Calculated properties

rhombohedral AsSb2S4 in R-3m | LDA | DOS near EF (about ±0.2 eV) 0.346 states/eV per atom
rhombohedral Nb3Cr3Ge2 in R32 | MS-B86bl | DOS near EF (about ±0.2 eV) 0.506 states/eV per atom
trigonal TaMo2CN2 in P3m1 | PBEsol | DOS near EF (about ±0.2 eV) 0.337 states/eV per atom
TaMn2P2 in I4/mmm | optPBE-vdW | DOS near EF (about ±0.2 eV) 0.956 states/eV per atom
orthorhombic HfSTe in Aem2, +4.5% shear strain between [001] and [010] | rev-vdW-DF2 | DOS near EF (about ±0.2 eV) 0.251 states/eV per atom | E_strain 6.526 meV atom⁻¹ | shear stress τ 1.650 GPa
tetragonal Al2Ir in I41/amd | SG4 | DOS near EF (about ±0.2 eV) 0.390 states/eV per atom
cubic K3MoS4 in I-43m | LAK | DOS near EF (about ±0.2 eV) 0.459 states/eV per atom | spin polarization near the Fermi level 100 % | largest local magnetic moment (spin contribution) 0.866 μ_B
rhombohedral Ti3V3Ir2 in R32 | r2SCAN+rVV10 | DOS near EF (about ±0.2 eV) 0.816 states/eV per atom